First-principles data

crystal, case, theory, remark, energy relative to the average O site (charge +1) [eV]
hydrogen interstitial defect in amorphous In-Sn-Zn oxide of metal composition In:Sn:Zn = 3:1:2, mean over O sites bonded to 1 In + 2 Sn, r²SCAN, a learned potential made the glass; not checked against measurements, 0.04